Computed values

| Formula | System | Functional | Remark | Result |
|---|---|---|---|---|
| amorphous phase of In-Ga-Zn-O with 2:3:1 cation stoichiometry | In atom (neighbours O at 2.09, 2.14, 2.15, 2.17 and 2.17 Å; nearest metal Zn at 3.09 Å; 6.31 Å from the defect) at an O vacancy holding one H (charge 0; as H on metal; the missing O was bonded to 1 In and 2 Ga; nearest metals Ga at 1.8 Å, Ga at 2.0 Å, In at 2.5 Å, In at 2.6 Å and Ga at 3.5 Å) | HSE06 on r²SCAN geometries | a learned potential made the glass; it may ionize in a larger cell; this form is never the stable one in HSE06 | net s spin on the atom (in its PAW sphere) 0.006 electrons; net p spin on the atom (in its PAW sphere) 0.001 electrons; net d spin on the atom (in its PAW sphere) 0.000 electrons |
| gaseous CoCp(CNMe) | name: (cyclopentadienyl)(methyl isocyanide)cobalt | G0W0@ωB97X-D3(BJ)//ωB97X-D3(BJ) | not checked against measurements | binding energy of occupied level 25 (counted from the highest, with levels of like energy grouped) 29.9 eV |
| amorphous gallium zinc oxide with an atomic Ga:Zn ratio of 1:1 | Zn atom (bonded to 4 O and 1 H; to 4 O without the defect; 1.82 Å from the defect) at interstitial H (charge -1; as H on metal; nearest metals Zn at 1.6 Å, Zn at 1.8 Å, Ga at 2.9 Å, Zn at 3.2 Å and Zn at 3.3 Å) | HSE06 on r²SCAN geometries | such values missed their lab check; a learned potential made the glass; usually not the lowest form at this charge | quadrupole coupling C_Q of ⁶⁷Zn 7.6 MHz |
| M-phase (P21/c) ZrO2 (001) film with 6 layers of metal ions and vacuum on both sides | 2×1 cell, bare, doped with 2 Al for Zr and 1 O vacancy per 54 Å² cell, dopants in the middle layers | PBEsol on r²SCAN+rVV10 geometries | not checked against measurements; the doped film is only metastable | solution energy (taking up corundum and giving off monoclinic ZrO2) 1.115 eV per Al; magnitude of the change on doping in the vacuum-level step 0.00 eV |
| water attack on cluster-modeled InSb (In(OH)2(H2O)-SbH2) with In-Sb bond rupture in aqueous solution | 3 further explicit waters, in pure water, hydrolysis | ωB97M-V/SMD//B3LYP-D4 | this method missed its lab check; includes the metal's uptake of water; the metal may hold too few waters | Gibbs energy of the first transition state relative to the separated reactants (2 In-O bonds form and In-Sb breaks, 25 °C) 106.5 kJ/mol; Gibbs energy of the intermediate relative to the separated reactants (with the bond broken and no new group other than water on the metal, 25 °C) 91.0 kJ/mol; Gibbs energy of the second transition state relative to the separated reactants (H transfer, 25 °C) 114.1 kJ/mol; Gibbs energy of the product complex relative to the separated reactants (25 °C) 53.0 kJ/mol |
| amorphous gallium zinc oxide with an atomic Ga:Zn ratio of 2:1 | O atom (neighbours Ga at 1.84 Å (which has 4 O), Ga at 1.86 Å (4 O), Ga at 1.89 Å (5 O)), defect-free, quenched sample 3 | HSE06 ΔSCF on r²SCAN geometries | not checked against measurements; a learned potential made the glass | core-level O 1s binding-energy shift (relative to its element's mean in the defect-free film) 0.43 eV |
| gas-phase ligand-exchange reaction MoOCl3 + Zn(C2H5)2 → MoO(C2H5)Cl2 + Zn(C2H5)Cl | - | ωB97X-D3(BJ) | - | Mo-C distance (new bond in the first product) 2.08 Å; Mo-C Mayer bond order (new bond in the first product) 1.09; Hirshfeld charge on the Mo in the first product 0.74 e; Zn-Cl distance (new bond in the second product) 2.11 Å; Zn-Cl Mayer bond order (new bond in the second product) 1.02; Hirshfeld charge on the Zn in the second product 0.50 e |
| sinoite (Si2N2O) | defect pair of a nitrogen-on-oxygen antisite defect and a nitrogen-on-oxygen antisite defect (N_O–N_O), in its lowest form at each charge | HSE06 | the supercell may bias an open shell's anisotropy; not checked against measurements | lowest principal value of the elastic dipole (positive if it expands the crystal) (charge +1, Fermi level at the valence band top) 2.1 eV; middle principal value of the elastic dipole (positive if it expands the crystal) (charge +1, Fermi level at the valence band top) 2.2 eV; highest principal value of the elastic dipole (positive if it expands the crystal) (charge +1, Fermi level at the valence band top) 13.8 eV |